Computed values

formula & symmetry & method & volume [A^3/atom] \\
\hline
Ba4ZnAg3Pb4 & Imm2 & PBEsol & 32 \\
Pt3Ni & R-3m & PBEsol & 14 \\
Zr6SnBi2 & P-62m & PBEsol & 23 \\
EuZn2Sn2 & P4/nmm & MACE-MPA-0 (machine-learned potential) & 24 \\
TaVGa & Imma & PET-OMat-S (machine-learned potential) & 15 \\
HgCd3Te4 & Cm & r²SCAN & 35 \\
Zn7S3Se4 & Imm2 & Stillinger-Weber (force field) & 22 \\
Ba2SrIn2As2P2 & Cm & HSE06 & 29 \\